Computed values

DFT (PBEsol) run on Ga2Mn2Si(0001) surface (space group P-3m1), 10.0 Å slab finished: net spin moment = 0.77 μB per atom
optPBE-vdW run on Ni8N(111) surface (space group Fm-3m), 12.3 Å slab finished: net spin moment = 0.28 μB per atom
DFT (r2SCAN) run on AlMn3Cr2(110) surface (space group P4/mmm), 5.9 Å slab (remark: doubtful) finished: net spin moment = 0.57 μB per atom
DFT (r2SCAN) run on NiAgCu5 (space group I4mm), (100) surface, 3.9 Å film finished: net spin moment = 0.11 μB per atom
HISS run on VHfO4, (001)-oriented slab, ~10 Å thick ({110} of the parent tetragonal lattice), outermost O replaced by Se (remark: doubtful: the k-mesh, or the interpolation on it, may be too coarse) finished: net spin moment = 0.21 μB per atom
r²SCAN+rVV10 run on NiK2Cl4(100) surface (space group I4/mmm), 11.8 Å slab finished: net spin moment = 0.29 μB per atom
DFT (LDA) run on Ir4Cr, (110)-oriented slab, ≈8-Å-thick layer, film plane {210} in the underlying cubic frame, outermost Ir exchanged for Co finished: net spin moment = 0.33 μB per atom
DFT (r2SCAN) run on Ni2Co(0001) surface (space group P-3m1), 12.0 Å slab finished: net spin moment = 1.12 μB per atom
DFT (r2SCAN) run on CoMnGe(001) surface (space group Pnma), 3.5 Å slab finished: net spin moment = 1.85 μB per atom
DFT (PBEsol) run on NiCo (space group P-6m2) finished: net spin moment = 1.18 μB per atom; vs lab value: Co0.5Ni0.5 (alloy, fcc, Fm-3m): saturation moment per atom 1.173 μB (298 K)
DFT (LDA) run on VO2 (vanadium dioxide) (space group I4/m), (100) face, 10.0 Å slab finished: net spin moment = 0.33 μB per atom
SOGGA run on CoNi2Cu2 (space group C2) finished: net spin moment = 0.51 μB per atom